DFT results

Ga6InP4Sb3 [Cm] was studied in PET-OMat-S (machine-learned potential), where its volume equals 25.2 A^3/atom. Bi2CdSn [Fm-3m] (at 6 GPa) was studied in DFT (PBEsol), where its volume equals 25.2 A^3/atom. Within DFT (r2SCAN), AsC2GaNb4 [P-6m2] is found to have a volumetric mass density of 7.770 g/cc, an average distance from each atom to its closest neighbor of 2.337 Å, a lattice parameter a of 3.256 Å, a lattice constant c of 12.58 Å and an average distance from the Ga site to its 6 nearest neighbors of 2.816 Å. Within DFT (r2SCAN), Pt5Al3 [Cmmm] is found to have a DOS near EF (about ±0.2 eV) of 0.292 states/eV per atom. Within DFT (r2SCAN), Mg2STe4Zn3 [R3m] is found to have a volumetric mass density of 4.567 g/cc, an average distance from each atom to its closest neighbor of 2.586 Å, a lattice parameter a of 4.310 Å, a lattice constant c of 53.38 Å and an average distance from the Mg site to its 4 nearest neighbors of 2.738 Å. Pd6SbTe2 [I4mm] was studied in HSE12, where its volume equals 19.0 A^3/atom. IrTi2 [Fd-3m] (-1.2% biaxial strain parallel to (111)) was studied in DFT (PBEsol), where its volume equals 15.9 A^3/atom. Within DFT (PBEsol), As2Cu2Th [P-3m1] (in the unit cell of ThCu2P2) is found to have a calculated energy band gap of 0.00 eV. Within DFT-LDA, Ca2CdO3 [Immm] (in the unit cell of Ca2MgO3) is found to have a Debye temperature (elastic) of 574.1 K. Cu5Ir [R32] (-1.5% biaxial strain parallel to (10-10)) was studied in HSE12s, where its calculated energy band gap equals 0.00 eV. PbFCl-type FNdS was studied in LDA (VWN), where its maximum spin magnetic moment on a single atom equals 3.055 μB. Within DFT (r2SCAN), TiGeO4 [I-4] is found to have a VRH shear modulus G of 9.94 GPa, a Young's modulus (Voigt–Reuss–Hill average) of 22.74 GPa, a stiffness matrix element C11 of 35.96 GPa, a stiffness matrix element C12 of -16.26 GPa and a stiffness matrix element C13 of 5.93 GPa.